Computed values

Ti3CN2 (space group C2/c, #15) by DFT-r2SCAN → E_form -1.70 eV per atom
NiSe (space group P4/nmm, #129) by DFT (LDA) → near-Fermi-level density of states (DOS, window half-width ≈ 0.2 eV) 1.130 states/eV per atom, average vF 3.022 10⁵ m/s
hexagonal BaVS3 (space group P6_3/mmc, #194) by DFT-PBE → ρ 4.227 g/cm^3, mean nearest-neighbor separation 2.574 angstrom, lattice parameter a 6.722 angstrom, lattice parameter c 5.712 angstrom, mean distance d_avg of the 6 nearest atoms from the V site 2.377 angstrom; vs experiment: density 4.28 g/cm³ (hexagonal, X-ray diffraction), a = 6.728, c = 5.626 Å (hexagonal, X-ray diffraction)
Sb4S3Se3, two-dimensional crystal, biaxial in-plane strain ε = +2% by DFT (LDA) (remark: doubtful) → ionization potential 5.69 eV
WMoN2 (space group P-3m1, #164), +3% uniaxial deformation along [0001], cell otherwise fixed by rSCAN → near-Fermi-level density of states (DOS, window half-width ≈ 0.2 eV) 0.472 states/eV per atom, average vF 7.118 10⁵ m/s
Sr2ZrTiO6 (space group Amm2), started as Cm by DFT-r2SCAN → E_form -3.49 eV per atom
In4TeSe2S (space group P3m1, #156) by r2SCAN+D3(BJ) → cell volume per atom 29.9 Å³ per atom
In2Al2P3As (space group Amm2, #38) by DFT-PBE → E_form -0.40 eV per atom
NbWS3Te (space group P3m1, #156) by DFT (LDA) → E_form -0.90 eV per atom
SnOS (space group P213) by HSE06@PBE → theoretical band gap 0.89 eV
InGa3O6 (space group R3, #146), (0001)-plane biaxial strain: +3%, cell clamped out of plane by HSE06@PBE → theoretical band gap 3.37 eV; vs experiment: (In0.25Ga0.75)2O3 (alloy): band gap 4.55 eV (film)
Ga6P4SbAs (space group Pm) by GFN1-xTB (tight binding) → cell volume per atom 23.7 Å³ per atom